Calculated properties

Formula & Space group & Functional & Onset of direct absorption at 1 per μm [eV] & Computed onset above band gap [eV] & Onset of direct absorption at 10 per μm [eV] & Direct absorption at 589 nm [per μm] & Efficiency of an ideal solar cell 0.5 μm thick by direct absorption [%] \\
\hline
CoMgP2O7 & C2, No. 5 & r2SCAN+U shifted to the HSE06 gap & 5.05 & 0.03 & 6.90 & 0.00 & 0.0 \\
CrZnLiF6 & P-31c, No. 163 & r2SCAN+U shifted to the HSE06 gap & 5.86 & 0.15 & 7.59 & 0.00 & 0.0 \\
CrPO4 & Pnma, No. 62 & r2SCAN+U shifted to the HSE06 gap & 4.10 & 0.06 & 5.09 & 0.00 & 0.0 \\
LiSiS2 & P2/m, No. 10 & r2SCAN shifted to the HSE06 gap & 3.25 & 0.34 & 4.51 & 0.00 & 2.3 \\
Nb3TiLaBa4O15 & P3m1, No. 156 & r2SCAN shifted to the HSE06 gap & 4.44 & 0.27 & 4.64 & 0.00 & 0.0 \\
Tl2KF3 & Immm, No. 71 & r2SCAN shifted to the HSE06 gap & 3.83 & 0.01 & 4.26 & 0.00 & 0.2 \\
NaFrF2 & P4/nmm, No. 129 & r2SCAN shifted to the HSE06 gap & 7.27 & 0.39 & 8.17 & 0.00 & 0.0 \\
ScLiCs2Cl6 & R-3m, No. 166 & r2SCAN+rVV10 shifted to the HSE06 gap & 5.59 & 0.18 & 5.75 & 0.00 & 0.0 \\
Rb3Cm(PO4)2 & P-3m1, No. 164 & r2SCAN shifted to the HSE06 gap & 6.69 & 0.69 & 7.79 & 0.00 & 0.0 \\
Ag2NO3Br & Pnma, No. 62 & r2SCAN shifted to the HSE06 gap & 3.58 & 0.46 & 3.87 & 0.00 & 0.9 \\
Bi2SnF8 & C2/m & r2SCAN shifted to the HSE06 gap + SOC & 5.02 & 0.36 & 5.15 & 0.00 & 0.0 \\
CrF3·9H2O & R3 & r2SCAN+U+rVV10 shifted to the HSE06 gap & 7.39 & 1.34 & 7.44 & 0.00 & 0.0 \\
BiPb2KCl8 & P2/m, No. 10 & r2SCAN shifted to the HSE06 gap + SOC & 3.08 & 0.37 & 3.22 & 0.00 & 3.1 \\
Rh2SrO4 & Pmmn, No. 59 & r2SCAN shifted to the HSE06 gap & 3.32 & 0.13 & 3.78 & 0.00 & 2.2 \\
BaH2TeO2F4 & Pmn21 & r2SCAN shifted to the HSE06 gap & 6.45 & 0.07 & 6.45 & 0.00 & 0.0 \\
LuCuO2 & R-3m & r2SCAN shifted to the HSE06 gap & 4.08 & 0.17 & 4.15 & 0.00 & 0.0 \\
VBaAsO6 & P312, No. 149 & r2SCAN shifted to the HSE06 gap & 3.57 & 0.64 & 3.78 & 0.00 & 1.2 \\
PuHBr4 & P-1 & r2SCAN+rVV10 shifted to the HSE06 gap & 3.21 & 0.19 & 5.23 & 0.00 & 2.6 \\
AgNa3H4 & Pmn21, No. 31 & r2SCAN shifted to the HSE06 gap & 3.96 & 0.42 & 4.15 & 0.00 & 0.2 \\
ZnSrOS & P63mc, No. 186 & r2SCAN shifted to the HSE06 gap & 3.84 & 0.02 & 4.45 & 0.00 & 0.2 \\
NiO2 & R-3m, No. 166 & r2SCAN+U+rVV10 shifted to the HSE06 gap & 2.96 & 0.26 & 3.03 & 0.00 & 4.6 \\
MnPbTeO6 & P312, No. 149 & r2SCAN+U shifted to the HSE06 gap & 3.09 & 0.53 & 3.28 & 0.00 & 3.1 \\
C4H4F3LiO6S & P21/c, No. 14 & r2SCAN+rVV10 shifted to the HSE06 gap & 8.17 & 0.11 & 8.25 & 0.00 & 0.0 \\
Mn3LiFr2F12 & R-3, No. 148 & r2SCAN+U shifted to the HSE06 gap & 3.70 & 0.08 & 4.24 & 0.00 & 0.5 \\
C14H15NO2S2 & P21, No. 4 & r2SCAN+rVV10 shifted to the HSE06 gap & 4.59 & 0.02 & 4.67 & 0.00 & 0.0 \\
Mn2ZnF6 & Pnnm, No. 58 & r2SCAN+U shifted to the HSE06 gap & 5.66 & 0.87 & 7.14 & 0.00 & 0.0 \\
Tl2FrCl3 & I4/mmm, No. 139 & r2SCAN+rVV10 shifted to the HSE06 gap & 4.00 & 0.02 & 4.52 & 0.00 & 0.0 \\
YClF2 & Cmcm & r2SCAN shifted to the HSE06 gap & 7.06 & 0.52 & 7.51 & 0.00 & 0.0 \\
AcAlV2O8 & P-3m1 & r2SCAN shifted to the HSE06 gap & 5.04 & 0.22 & 5.24 & 0.00 & 0.0 \\
CrLiCl4 & Imma, No. 74 & r2SCAN+U shifted to the HSE06 gap & 3.89 & 0.79 & 4.54 & 0.00 & 0.1 \\
BaBiO2F & P21/m & r2SCAN shifted to the HSE06 gap & 4.31 & 0.37 & 4.51 & 0.00 & 0.0 \\
U3Tl2SbO12 & C2/m, No. 12 & r2SCAN+U shifted to the HSE06 gap & 4.22 & 1.31 & 4.42 & 0.00 & 0.8 \\